Computed values

magnesia (MgO) [Fm$\bar{3}$m], vacancy–sodium complex ($\mathrm{V_{Mg}}$–$\mathrm{Na_{Mg}}$), charge +1, spin 2, about C2v symmetry, nucleus: O with 5 Mg at 2.06 to 2.09 Å, 3.04 Å from the atom with the most spin, mean of 2 alike | HSE06 hybrid DFT | ¹⁷O isotropic hyperfine coupling constant -5.38 MHz | ¹⁷O dipolar hyperfine coupling T (A∥ = a$_{iso}$ + 2T) -5.50 MHz | nuclear quadrupole coupling constant of ¹⁷O -1.85 MHz | asymmetry parameter of the electric-field-gradient (EFG) tensor 0.05 | N↑ − N↓ in the atom's Voronoi cell 0.182 electrons | integrated s spin density inside the atomic PAW sphere 0.004 electrons
bixbyite indium sesquioxide, mercury at the indium position ($\mathrm{Hg_{In}}$), charge 0, spin 1/2, on the In site with 6 O at a mean 2.19 Å, about C2 symmetry, nucleus: O with 3 In at 2.17 to 2.22 Å and 1 Hg at 2.25 Å, 2.81 Å from the atom with the most spin, mean of 2 alike | r2SCAN on HSE06 geometries (remark: in a test radical the isotropic part was over 25% off the all-electron value) | ¹⁷O isotropic hyperfine coupling constant -37.4 MHz | ¹⁷O dipolar hyperfine coupling T (A∥ = a$_{iso}$ + 2T) -26.5 MHz
HfO2 [Pca21], Zr on Hf's site, charge -1, spin 1/2, about C1 symmetry, nucleus: O with 3 Hf at 2.12 to 2.24 Å and 1 Zr at 2.22 Å, 2.22 Å from the atom with the most spin | r2SCAN on HSE06 geometries (remark: the electron may be partly the host's own; in a test radical the isotropic part was over 25% off the all-electron value) | ¹⁷O isotropic hyperfine coupling constant -9.96 MHz | ¹⁷O dipolar hyperfine coupling T (A∥ = a$_{iso}$ + 2T) -5.44 MHz
α-aluminium oxide, vacancy–hafnium complex ($\mathrm{V_{Al}}$–$\mathrm{Hf_{Al}}$), charge +2, spin 2, about C1 symmetry, nucleus: O with 3 Al at 1.84 to 2.01 Å, 3.07 Å from the atom with the most spin | DD-PBE0 on HSE06 geometries (remark: the ground state is unsure) | ¹⁷O isotropic hyperfine coupling constant -13.8 MHz | ¹⁷O dipolar hyperfine coupling T (A∥ = a$_{iso}$ + 2T) -29.6 MHz | nuclear quadrupole coupling constant of ¹⁷O -12.3 MHz | N↑ − N↓ in the atom's Voronoi cell 0.755 electrons